First-principles data

Within DFT (r2SCAN), a Ta substitutional on Sc in AlFe₃Sc₂ [P6₃/mmc, No. 194] (on 1 of 12 sublattice sites) is found to have a substitution energy of 0.34 eV.